Computed values

| Compound | Symmetry | Theory | E_form [eV atom⁻¹] |
|---|---|---|---|
| cesium magnesium fluoride (CsMgF3) | R-3m | HSE | -3.34 |
| Sc3GaO6 | R-3 | r²SCAN | -3.40 |